Task: estimate the AM05 result for CuAl<sub>5</sub>S<sub>8</sub> thiospinel.
Answer: cell volume per atom 17.7 Å3/atom